Calculated properties

barium thorate in Imma; DD-r2SCANH with spin-orbit coupling; minimum direct energy gap less the fundamental gap with the dielectric-dependent hybrid DD-r²SCANH: 0.00 eV